crystal  space group  system  method  remark  ΔE_sub [eV]
2H-ScCuO2  P6_3/mmc, #194  yttrium incorporated on the scandium sublattice, 1 out of 8  DFT (PBEsol)  -  0.3
Ca3Al2Si2  C2/m  Zn substituting for Al, 1 in 10  r2SCAN meta-GGA  -  -0.1
trigonal TaNbMo2C2  P3m1, #156  scandium incorporated on the tantalum sublattice, 1 out of 4  DFT (PBEsol)  -  0.1
tetragonal Sr2Pd5P2  P4/mmm, #123  barium incorporated on the strontium sublattice (16-fold site), 1 out of 8  r2SCAN meta-GGA  -  0.6
Al2BP2As  P3m1  Sb substituting for P (next to 1 B), 1 in 18  HSE06 hybrid DFT  doubtful: it includes the strain energy of another functional's geometry  2.2
orthorhombic W3Rh5  Amm2, #38  niobium incorporated on the tungsten sublattice (site 1 of 3), 1 out of 12  OFR2  doubtful: it includes the strain energy of another functional's geometry  -0.8
La2Sn2O7  Fd-3m  Cd substituting for Sn, 1 in 8  HSE06 hybrid DFT  -  6.2
monoclinic Ta2W3S5Se5  Cm, #8  tellurium incorporated on the selenium sublattice (site 1 of 5), 1 out of 15  TM  doubtful: it includes the strain energy of another functional's geometry  0.8
Cd5Hg3S8  P3m1  I substituting for S (site 3 of 8), 1 in 24  PET-OMAD-S (machine-learned potential)  -  0.1
tetragonal magnesium selenide  P4_2/mnm, #136  arsenic incorporated on the selenium sublattice, 1 out of 16  optB88-vdW  doubtful: it includes the strain energy of another functional's geometry  2.8
trigonal molybdenum monophosphide  P3m1, #156  indium incorporated on the molybdenum sublattice, 1 out of 18  r2SCAN+rVV10  -  4.2
monoclinic arsenic(III) selenide  C2/m, #12  rhodium incorporated on the arsenic sublattice (6-fold site), 1 out of 12  SCAN+rVV10  doubtful: it includes the strain energy of another functional's geometry  -1.0
Ca4AsBiO  I4mm  H substituting for O, 1 in 5  SevenNet-0 (machine-learned potential)  -  4.6
tetragonal Cu2HgSnTe4  I-42m, #121  indium incorporated on the copper sublattice, 1 out of 8  vdW-DF2  doubtful: it includes the strain energy of another functional's geometry  -0.1
TiMoMn4  F-43m  Ag substituting for Ti, 1 in 4  PET-OMat-S (machine-learned potential)  -  1.8
monoclinic RuCo2NiAl4  C2, #5  copper incorporated on the nickel sublattice, 1 out of 4  r2SCAN meta-GGA  doubtful: it includes the strain energy of another functional's geometry  0.9